Simulation summary

- gas-phase dissociation MoCl2(NMe2)⁻ → MoCl(NMe2)⁻ + Cl: ωB97M-V//ωB97X-D3(BJ) (remark: not checked against measurements; a ground state's spin is unsure) 0 K dissociation energy 4.67 eV
- gas-phase dissociation PGMEA⁺ (rearranged) → CH3OCH2C(CH3)OC(O)CH3⁺ + H, parent molecule: 1-methoxy-2-propyl acetate: ωB97M-V//ωB97X-D3(BJ) (remark: not checked against measurements) 0 K dissociation energy 1.97 eV
- gas-phase dissociation SnMe2(NMe2)⁻ → SnMe2⁻ + NMe2: ωB97M-V//ωB97X-D3(BJ) (remark: not checked against measurements) 0 K dissociation energy 2.54 eV
- gas-phase dissociation InMe2(OAc)⁻ (rearranged) → InMe2⁻ + OAc: ωB97M-V//ωB97X-D3(BJ) (remark: not checked against measurements) 0 K dissociation energy 3.64 eV